Calculated properties

In the lab, Zn2SiO4 (willemite, R-3) shows a band gap of 5.4 eV. We ran DD-PBE0 on zinc orthosilicate phase II and found that its calculated max. energy gap near EF is 6.069 eV and its calculated E_gap (HOMO-LUMO) is 6.069 eV.
When a (101)-oriented Rh5Zn surface (space group P4/mmm) (7.8 Å thick layer) is calculated with r2SCAN, the N(E) within ~0.2 eV of EF is 1.337 states/eV per atom.